Simulation summary

1. Ta₂AlC (No. 194), Os diffusion via vacancies, on Al's site, paired with a vacancy of Al: r2SCAN Os magnetic moment at the saddle point 0 μ_B, saddle-point relaxation volume -0.1 Å^3, closest Os-Al contact in the saddle-point configuration 2.52 Å, closest Os-Ta contact in the saddle-point configuration 2.57 Å